Crystal  Symmetry  Case  Method  Remark  Result
CaSc2S4  Pnma  substitutional Li on the Ca site (LiCa)  r2SCAN with HSE06 band edges  further charges may be stable  number of singly occupied orbitals in the 0 charge state 1; number of singly occupied orbitals in the -1 charge state 0.00
Ba5Si2N6  P2_12_12_1  Si-on-N antisite (SiN), 4a (0.14, 0.56, 0.56)  r2SCAN with HSE06 band edges  further charges may be stable  number of singly occupied orbitals in the +3 charge state 2; number of singly occupied orbitals in the +2 charge state 1; number of singly occupied orbitals in the +1 charge state 0.00; number of singly occupied orbitals in the -1 charge state 0.00
AgTaS3  Cmcm  substitutional vanadium on the Ta site  r2SCAN with HSE06 band edges  -  number of singly occupied orbitals in the 0 charge state 0.00; number of singly occupied orbitals in the -1 charge state 1
Cu2TiSe3  C2/m  substitutional As on the Se site (AsSe), Wyckoff position 4i (0.24, 0, 0.21)  r2SCAN with HSE06 band edges  -  number of singly occupied orbitals in the 0 charge state 1; number of singly occupied orbitals in the -1 charge state 0.00